Compound & Space group & Functional & Result \\
\hline
Ba3CoMn2O9 & C2/m & r2SCAN+U & electron band mass 12.00 mₑ \\
Cu₃Co₉O₁₆ & Cm, No. 8 & r2SCAN+U & average QTAIM charge of Cu 1.27 e; average QTAIM charge of Co 1.49 e; average QTAIM charge of O -1.08 e \\
Ag₂RhF₈ & C2/m, No. 12 & r2SCAN & zz component of the Ag electric-field-gradient tensor in its principal axis system -14.2 ×10²¹ V/m²; quadrupole asymmetry parameter for silver 0.99; zz component of the Rh electric-field-gradient tensor in its principal axis system -16.2 ×10²¹ V/m²; quadrupole asymmetry parameter for rhodium 0.69 \\
CaPd₂Sb & Pnma, No. 62 & r2SCAN & volume-normalized absorption cross section of a small nanosphere in water (400–700 nm) 17 μm²/μm³; volume-normalized absorption cross section of a small nanosphere in water (700–1350 nm) 5.6 μm²/μm³ \\
TlCdFe₂Cl₈ & P1, No. 1 & r2SCAN+U+rVV10 & magnetisation μ_0M 0.036 T \\
AgAl(SeO₄)₂ & P-3, No. 147 & r2SCAN & volume per atom 12.5 Å³ per atom \\
ZnInGa₅ & P4/mmm, No. 123 & r2SCAN & unscreened Drude plasma energy 9.07 eV; minimum principal-axis bare plasma energy ħω_p,min 8.48 eV; energy of the lowest-lying plasmon 12.97 eV; plasmonic quality factor −ε_1/ε_2 at 633 nm 1.9; percentage of solar radiation absorbed by an opaque slab 12 %; visible transmittance T_vis at a film thickness of 10 nm 9 % \\
Ca6Sn2O & P-3m1 & r2SCAN & number of electrons per f.u. not assigned to any atom 0.84 \\
Zr4Fe7Ge6 & Im-3m & r2SCAN & n(Ge 4p) per atom summed over filled states 3.1; E_F-referenced center of mass of the occupied Ge 4p partial DOS -3.54 eV \\
TaV₂Mo₂ & R-3m, No. 166 & r2SCAN & average QTAIM charge of Ta 0.29 e; average QTAIM charge of V 0.59 e; average QTAIM charge of Mo -0.74 e \\
Fe₄Zn & I4/m, No. 87 & r2SCAN & distance between nearest iron atoms 2.48 Å; nearest-neighbour Fe–Zn distance 2.54 Å \\
C₁₁H₁₂Cl₂N₂S₂ & Fdd2, No. 43 & r2SCAN+rVV10 & energy separation ΔE to the next valence band 0.00 eV \\
IrGe₂ & I4/mcm, No. 140 & r2SCAN & formation energy per atom -0.12 eV per atom \\
Pu₃F₈ & Pm-3m, No. 221 & r2SCAN & magnetic moment 1.45 μB/atom \\
BaMn₂Sb₂ & I4/mmm, No. 139 & r2SCAN+rVV10 & magnetic moment 0.00 μB/atom \\
Ag₃BiSe₃ & R3c, No. 161 & r2SCAN+rVV10 & E_hull 46 meV/atom; energy of cohesion 3.08 eV per atom; ρ 7.61 g/cm^3; formation energy E_f calculated with spin–orbit coupling (SOC) -0.167 eV per atom \\